m-HfO$_{2}$, silicon substituting for hafnium, charge -1, C1 symmetry, local vibrational mode: the 2nd highest of 2, mainly a stretch of O-Si
functional: r2SCAN
remark: its lab check passed, but had no case like this; may lie within the host's longitudinal optical band
isotopic shift Δν in the harmonic approximation (³⁰Si relative to ²⁸Si at the Si atom of the defect): -5.7 cm-1

alpha-quartz SiO$_{2}$, boron substituting for silicon next to a missing oxygen atom, charge +1, C1 symmetry, local vibrational mode: the 4th highest of 4, in a phonon gap
functional: r2SCAN
remark: its lab check passed, but had no case like this; may lie within the host's longitudinal optical band
¹¹B→¹⁰B isotope shift of the harmonic frequency for the defect's B atom: 5.8 cm-1

diamond cubic Si (Fd-3m), C on Si's site next to N on Si's site, charge 0, C3v symmetry, local vibrational mode: the 2nd highest of 2, 2-fold degenerate
functional: r2SCAN
harmonic ¹⁴N → ¹⁵N isotope shift for the defect N atom: -17.8 cm-1

4H-SiC, oxygen at an interstitial site next to oxygen at an interstitial site, 4H polytype, charge 0, Cs symmetry, local vibrational mode: the 4th highest of 4, mainly a stretch of Si-O, in a phonon gap
functional: r2SCAN
remark: its lab check passed, but had no case like this
change in harmonic vibrational wavenumber when oxygen-18 replaces both oxygen-16 atoms of the defect: -12.9 cm-1